bare Pt(111), reaction WCl5 → WCl4* + Cl* (dissociative adsorption), 1.07 nm² cell by transition-state theory on r²SCAN+rVV10 (remark: this method missed its lab check on barriers; its electronic state is in doubt) → log10 of the rate constant of crossing the barrier in s⁻¹ (from the adsorbed state, 100 °C) 10.1, log10 of the rate constant of crossing the barrier in s⁻¹ (from the adsorbed state, 200 °C) 10.8, log10 of the rate constant of crossing the barrier in s⁻¹ (from the adsorbed state, 300 °C) 11.2, log10 of the rate constant of crossing the barrier in s⁻¹ (from the adsorbed state, 400 °C) 11.5
β-Si3N4(0001) with 6.0 NH2 and 6.0 NH per nm², etch step (*N)2(*NH)Ti(NH2) + HF(g) + H2O(g) → (*N)2(*NH)TiF + H2O(g) + NH3(g) (HF replacing NH2, with H2O as the proton's relay; Ti in place of the reacting Si atom), 1.50 nm² cell by transition-state theory on HSE06-D3(BJ)//r²SCAN+rVV10 with a ωB97M-V cluster correction (remark: r2SCAN+rVV10 missed its lab check on barriers; a higher saddle may lie on the way; a proton is already shared or passed in the adsorbed state) → log10 of the rate constant of crossing the barrier in s⁻¹ (from the adsorbed state, 25 °C) 5.7, log10 of the rate constant of crossing the barrier in s⁻¹ (from the adsorbed state, 250 °C) 8.6, log10 of the rate constant of crossing the barrier in s⁻¹ (from the adsorbed state, 600 °C) 10.3
OH/H-terminated Ge(100)-(2×1), one of each per dimer, with all OH groups on the same side of the dimer row, reaction O-H* + MgCp2 → O-Mg(C5H5)* + CpH (first ligand exchange), surface cell area 1.28 nm² by transition-state theory on ωB97M-V//r²SCAN+rVV10 (remark: r2SCAN+rVV10 missed its lab check on barriers; a higher saddle may lie on the way) → log10 of the rate constant of crossing the barrier in s⁻¹ (from the adsorbed state, 100 °C) 3.1, log10 of the rate constant of crossing the barrier in s⁻¹ (from the adsorbed state, 200 °C) 4.7, log10 of the rate constant of crossing the barrier in s⁻¹ (from the adsorbed state, 300 °C) 5.8, log10 of the rate constant of crossing the barrier in s⁻¹ (from the adsorbed state, 400 °C) 6.6
amorphous SiO2 with 4.1 OH per nm², reaction O-H* + O-BF2* → (O)2BF* + HF (later ligand exchange; following O-H* + BF3 → O-BF2* + HF; the grafted B is bonded to one O and one OH of the surface), 1.45 nm² cell by transition-state theory on RPBE//r²SCAN+rVV10 (remark: r2SCAN+rVV10 missed its lab check on barriers; one patch of a glass that a learned potential made) → log10 of the rate constant of crossing the barrier in s⁻¹ (100 °C) -2.4, log10 of the rate constant of crossing the barrier in s⁻¹ (200 °C) 0.7, log10 of the rate constant of crossing the barrier in s⁻¹ (300 °C) 2.7, log10 of the rate constant of crossing the barrier in s⁻¹ (400 °C) 4.2
RuAl(110) with a terrace F coverage of 4.0 nm⁻², etch step *RuF + *F → RuF2(g) (the Ru is an adatom, and takes F from the terrace), surface unit cell of 1.00 nm² by transition-state theory on r²SCAN+rVV10 (remark: not checked against measurements; r2SCAN+rVV10's magnetism here may be an artefact; the products lie above the transition state) → log10 of the rate constant of crossing the barrier in s⁻¹ (25 °C) -5.8, log10 of the rate constant of crossing the barrier in s⁻¹ (250 °C) 2.3, log10 of the rate constant of crossing the barrier in s⁻¹ (600 °C) 6.7
dimerized Si0.5Ge0.5(100) with OH at the Si end and H at the Ge end of each dimer, on alternating sides of the row, etch step (*Ge)2(*GeH)Si(OH) + HF(g) + H2O(g) → (*Ge)2SiF(OH) + *GeH2 + H2O(g) (HF breaking the Si-Ge dimer bond, with H2O as the proton's relay), Si site, starting coordination 1 O (1.66 Å) + 3 Ge (2.39, 2.39, 2.46 Å), rupture of the 2.46 Å bond, lateral cell area 1.22 nm² by transition-state theory on RPBE//r²SCAN+rVV10 (remark: r2SCAN+rVV10 missed its lab check on barriers; one random arrangement of the alloy; this method's largest rise lies between other states) → log10 of the rate constant of crossing the barrier in s⁻¹ (from the adsorbed state, 25 °C) -8.2, log10 of the rate constant of crossing the barrier in s⁻¹ (from the adsorbed state, 250 °C) -0.3, log10 of the rate constant of crossing the barrier in s⁻¹ (from the adsorbed state, 600 °C) 3.8
otherwise clean GaP(110) surface, reaction CH3* + H* → CH4(g) (recombinative desorption) at two top atoms that face each other across a trough (Ga-CH3 and P-H), 1.25 nm² surface cell by transition-state theory on HSE06-D3(BJ)//r²SCAN+rVV10 (remark: r2SCAN+rVV10 missed its lab check on barriers) → log10 of the rate constant of crossing the barrier in s⁻¹ (400 °C) 2.5, log10 of the rate constant of crossing the barrier in s⁻¹ (550 °C) 4.2, log10 of the rate constant of crossing the barrier in s⁻¹ (700 °C) 5.4
clean Si(111)-2×2 with adatoms, reaction SiCl4(g) → SiCl3* + Cl* (dissociative adsorption; SiCl3 goes to the Si rest atom and Cl to the Si adatom) at an adatom and the nearest rest atom (bare Si and bare Si), 1.54 nm² cell by transition-state theory on HSE06-D3(BJ)//r²SCAN+rVV10 (remark: r2SCAN+rVV10 missed its lab check on barriers; the saddle may be that of another motion) → log10 of the rate constant of crossing the barrier in s⁻¹ (from the adsorbed state, 800 °C) 10.4, log10 of the rate constant of crossing the barrier in s⁻¹ (from the adsorbed state, 1000 °C) 10.6